First-principles data

Within DFT (PBEsol), the orthorhombic CoNi3Al3 (100) surface (Imm2) (film thickness 4.0 Å) is found to have a work function φ of 4.46 eV.
the L12 MnNi3 (311) surface (Pm-3m) (film thickness 6.3 Å) was studied in HSE06 hybrid DFT, where its work function φ equals 4.12 eV.